Si at the Σ9 (221)[1-10] symmetric tilt grain boundary in bcc Mo, one solute atom per 0.89 nm²
functional: r2SCAN meta-GGA
remark: this method missed its lab check
E_seg at the most favorable segregation site, relative to a substitutional site in bulk Mo (negative if bound): -1.44 eV